Computed values

Pt₃Cu₄ [R3m]
functional: DFT-r2SCAN
atomic volume: 13 Å3/atom

SrCa4S5 [C2/m], (100) surface, 17.5 Å film
functional: PBEsol+D3(BJ)
E_vac − E_CBM: 3.0 eV

2H-TaS2 [P63/mmc], Te substituting for S, 1 in 16
functional: SCAN+rVV10
remark: doubtful: the cells may differ in a second way, such as a distortion that only some of them made, so their differences needn't come from the stated change
density of states N(E) averaged over approximately E_F ± 0.4 eV: 0.557 states/eV per atom

Ir₇SbSi₁₀ [Pm], middle pair
functional: PET-OMAD-S (machine-learned potential)
pair binding energy (negative = bound): 0.343 eV

In₄Se₃S [Pm]
functional: r²SCAN+D3(BJ)
atomic volume: 29 Å3/atom

V₅RuGe₂ [P4̄m2], Pd_Ru center, 1/4 substitution
functional: HISS
density of states N(E) averaged over approximately E_F ± 0.4 eV: 0.418 states/eV per atom

NiCu₂Al(100) [I4/mmm], thickness t = 5.3 Å
functional: DFT-PBEsol
work function φ: 4.6 eV

GaAlPSb [P4̄m2], S_P center (next to 4 Al), 1/8 substitution
functional: WC
remark: doubtful: it includes the strain energy of another functional's geometry
substitution energy E_sub: 0.0 eV

B₃PAsSb [Cm]
functional: DFT-PBEsol
remark: doubtful
static dielectric constant: 11

Ni4ZnO8 [R-3m], Cu substituting for Ni (site 1 of 2), 1 in 8
functional: DFT-r2SCAN
remark: not the ground state; doubtful
substitution energy E_sub: 1.4 eV

GaAl₂P₂Sb(100) [I4̄m2], thickness t = 6.0 Å
functional: DFT-r2SCAN
work function φ: 5.1 eV

Hf₂Nb₄CN₅ [P3m1]
functional: PBEsol+DMFT
highest long-lived on-site d-electron moment in the paramagnetic (PM) phase: 0.063 μ_B
maximum instantaneous local moment of a d shell: 1.625 μ_B